{"formula": "amorphous SiO2 with 4.1 OH per nm²", "case": "band of the Ru-C stretch of CH bonded to two C and Ru (the lower in wavenumber of 2 such; one mode per cell) at the reacting site before the step O-H* + O-Ru(EtCp)* → (O)2Ru* + EtCpH (earlier: Ru(EtCp)(dmpd) binds at O-H and loses dmpd as Hdmpd; dmpd = 2,4-dimethylpentadienyl), 1.5 nm² cell", "xc": "PBEsol", "remark": "not checked against measurements; one small patch, and a learned potential made the glass; rough, from few k-points", "infrared band strength per cell, summed over the two in-plane axes [km/mol]": 31}